Computed values

With transition-state theory on HSE06-D3(BJ)//r2SCAN+rVV10, we obtain for the reaction O-H* + Ru(EtCp)2 → O-Ru(EtCp)* + EtCpH (Ru(EtCp)2 = bis(ethylcyclopentadienyl)ruthenium) at a full inhibitor layer of 3-hexyne (bound by hexyne + H* → C6H11*; 2.5 per nm²), less one molecule per cell, on a-HfO₂ with a surface OH coverage of 6.7 per nm² (10 Pa gas pressure, 1.19 nm² cell) (remark: not checked against measurements; from a constrained structure, not a true saddle; one patch of a glass that a learned potential made; with estimated vibrations) a log10 of the reaction probability per collision (250 °C) of -21.9.
With LAK on r2SCAN geometries, we obtain for an In atom (with a share of the trapped electrons; neighbours O at 2.21, 2.27, 2.40 and 2.50 Å; nearest metal Zn at 2.63 Å; 2.54 Å from the defect) at interstitial H (charge -1; as a hydroxyl; nearest metals In at 2.5 Å, Zn at 2.7 Å, In at 2.7 Å, In at 2.8 Å and Zn at 3.1 Å) in amorphous indium gallium zinc oxide with an atomic ratio of In:Ga:Zn = 3:1:1 (remark: such values missed their lab check, which had only other elements; a learned potential made the glass; it may ionize in a larger cell; metals trap two of the electrons, and in HSE06 such forms are almost never as stable as charge +1) a quadrupole coupling C_Q of ¹¹⁵In of -347 MHz and a field-gradient asymmetry η of 0.49.
With r2SCAN+rVV10, we obtain for the etch step (*Ge)2(*GeH)GeH + HF(g) + H2O(g) → (*Ge)(*GeH)GeHF + *GeH + H2O(g) (HF breaking the Ge-Ge back bond, with H2O as the proton's relay) on Ge(100)-(2×1), with one H on each dimer atom (1.28 nm² cell) a lower bound on the transition state's imaginary frequency of 460 cm-1.
Calculations on [PtCl₃(OH)(H₂O)₂]⁰(aq) (octahedral, spin multiplicity 1) with B3LYP-D4/C-PCM with no outer waters yield a highest harmonic wavenumber of 3751 cm-1.
With rev-vdW-DF2, we obtain for the reaction Ru(dmbd)(CO)3* + O* → Ru(CH3C(CH2)C(CH2)CH2)(CO)3* + OH* on Ru(10-15) (dmbd: 2,3-dimethylbutadiene) (remark: the barrier may be too low, as DFT didn't follow the whole path; a much lower path may exist) a C-H distance in the transition state (breaking bond) of 1.68 Å, a H-O distance in the transition state (forming bond) of 1.06 Å, a magnitude of the transition state's imaginary frequency (rigid slab) of 159 cm-1, a net Bader charge on the adsorbate in the transition state of -2.06 e and a zero-point correction to the forward barrier of -0.10 eV.
Calculations on substitutional W on one Si site 0.6 Å below the Si-terminated C54-TiSi₂(111) surface (indexed with a < b < c) with RPBE on rescaled rev-vdW-DF2 geometries (remark: the same calculation in rev-vdW-DF2 missed its lab check on pure metals; the clean surface is partly reconstructed) yield a substitution energy (W taken from solid W, Si returned to solid Si) of 2.58 eV and a segregation energy (from the like site 4.4 Å deep, negative if this site is favored) of 0.69 eV.
With DFT-r2SCAN, we obtain for the Mg_Hf–C_O center in HfZrO₄ (space group Pc) (polar orthorhombic phase, Hf and Zr in alternate (001) planes, charge +2, at a 3-fold site of O, C1 symmetry, local vibrational mode: the 3rd highest of 3) (remark: its lab check passed, but had no case like this; may lie within the host's longitudinal optical band) an isotope shift of the harmonic wavenumber (¹³C in place of ¹²C at the defect's C) of -5.3 cm-1.
Calculations on the O atom (of those within 4 Å) whose 1s level changes most at an O vacancy (charge 0) in amorphous indium gallium zinc oxide with an atomic ratio of In:Ga:Zn = 1:1:4 with r2SCAN with a full core hole (remark: such values missed their lab check; a learned potential made the glass; some sites may ionize in a larger cell; some sites include a lasting rearrangement of the glass) yield a shift of the onset of the O K-edge absorption (relative to the same atom without the defect, mean over 16 sites) of -0.25 eV, a shift of the onset of the O K-edge absorption (relative to the same atom without the defect, lowest of 16 sites) of -0.70 eV, a shift of the onset of the O K-edge absorption (relative to the same atom without the defect, highest of 16 sites) of 0.30 eV, a scatter (1σ) of the shift of the onset of the O K-edge absorption (over 16 sites) of 0.28 eV, a shift of the onset of the O K-edge absorption (relative to the same atom without the defect, mean over the 4 sites where it's bonded to 1 Ga and 3 Zn) of -0.12 eV and a shift of the onset of the O K-edge absorption (relative to the same atom without the defect, mean over the 4 sites where it's bonded to 4 Zn) of -0.34 eV.